First-principles data

[rVV10] CdClI (#11), free-standing 2D crystal, 1-layer: cleavage energy Ecl = 0.22 J/m2
[EV93] BaSbSe2F (#14), free-standing 2D crystal, number of layers: 2: calculated band gap = 1.46 eV
[r2SCAN+rVV10] Sr3Pb5O8 (#8) (remark: doubtful: the cell and its end members may not have kept one structure): ΔE_mix vs. Pbcm PbO and Pbcm SrO = 37.15 meV per atom
[MACE-MPA-0 (machine-learned potential)] Ga2Al2PAs3 (#38), neutral vacant As site (site 1 of 2), 32-atom host supercell, chemical potentials taken from the elemental phases: E_f = 3.01 eV
[DFT (PBEsol)] In5GaP5As (#156), C-for-P substitution (site 4 of 5), 1 out of 20: substitution energy E_sub = 3.03 eV
[DFT (PBEsol)] AlIn7P2Sb6 (#6): DOS near EF (about ±0.4 eV) = 0.073 states/eV per atom, ΔE_mix vs. R3m Al4PSb3 and R3m In4PSb3 = 14.79 meV per atom
[hybrid DFT (HSE06)] ScHf5C6, slab cut parallel to the (010) plane, film thickness ~10 Å, {110}-oriented with respect to the parent cubic axes, Ti in place of the outermost Hf: calculated band gap = 0.00 eV
[MACE-MPA-0 (machine-learned potential)] Rh3Sn (P63/mmc), (10-10) surface, 4.8 Å film: specific surface energy = 1.37 J/m2
[DFT (r2SCAN)] LiSn2BiSe4 (#10), neutral Bi-on-Sn antisite defect (site 1 of 2), calculated in a cell of 32 atoms: average outward breathing displacement of the defect's nearest neighbours = -0.003 Å, largest displacement of a host atom = 0.173 Å
[HISS] Rb2LiRhBr6 (#164), (11-20) facet, d_slab = 14.5 Å: calculated smallest direct gap = 3.567 eV
[DFT (r2SCAN)] MnReIr8 (P4/m): E_form = -0.14 eV/atom
[DFT (r2SCAN)] ZrNbCAs (#164), neutral As-on-C antisite defect (next to 6 Zr), calculated in a cell of 32 atoms: average outward breathing displacement of the defect's nearest neighbours = 0.168 Å, largest displacement of a host atom = 0.168 Å
[DFT (PBEsol)] V4Rh4Co (#139), (001) facet, d_slab = 5.5 Å: specific surface energy = 3.04 J/m2
[DFT (PBEsol)] Sn2TiO4 (#135), P-for-Sn substitution, 1 out of 8 (remark: doubtful: the cells may be in different spin or electronic states, so their differences needn't come from the stated change): total magnetic moment per cell = 0.499 Bohr magnetons, largest on-site spin moment = 0.143 Bohr magnetons
[PBE0-1/3] Zn3S2Te (#160): calculated maximum bandgap in the neighbourhood of the Fermi energy = 2.572 eV, calculated ε(lowest unoccupied) − ε(highest occupied) = 2.572 eV
[DFT (LDA)] Nb2IrPd (#123), (110) facet, d_slab = 4.0 Å (remark: doubtful: it includes the strain energy of another functional's geometry): specific surface energy = 2.92 J/m2